Simulation summary

C22H20N2O3 (space group P1)
functional: r2SCAN+rVV10
shortest C–H distance: 1.08 angstrom
shortest O–N distance: 1.22 angstrom
C–C nearest-neighbor distance: 1.38 angstrom
shortest C–N distance: 1.40 angstrom

LiRaZr2F11 (space group I4/m)
functional: DFT-r2SCAN
shortest Li–F distance: 1.95 angstrom
shortest Zr–F distance: 2.00 angstrom
shortest Ra–F distance: 2.90 angstrom

BaZrGeO5 (space group C2/c)
functional: DFT-r2SCAN
shortest Ge–O distance: 1.77 angstrom
shortest Zr–O distance: 2.01 angstrom
shortest Ba–O distance: 2.55 angstrom

orthorhombic Cu₂AuAl (space group No. 59)
functional: DFT-r2SCAN
Cu–Cu nearest-neighbor distance: 2.57 angstrom
shortest Cu–Al distance: 2.61 angstrom
shortest Au–Al distance: 2.65 angstrom

orthorhombic Be₂AmSi₂O₇ (space group No. 31)
functional: DFT-r2SCAN
shortest Be–O distance: 1.60 angstrom
shortest Si–O distance: 1.61 angstrom
shortest Am–O distance: 2.63 angstrom

hexagonal Zn₃Ga₃Al (space group No. 176)
functional: DFT-r2SCAN
shortest Zn–Ga distance: 2.67 angstrom
shortest Zn–Al distance: 2.80 angstrom

monoclinic LaFeAl₄ (space group No. 11)
functional: DFT-r2SCAN
shortest Fe–Al distance: 2.36 angstrom
Al–Al nearest-neighbor distance: 2.57 angstrom
shortest La–Al distance: 3.14 angstrom

PdSiP (space group C2/m)
functional: DFT-r2SCAN
shortest Si–P distance: 2.25 angstrom
shortest Pd–Si distance: 2.34 angstrom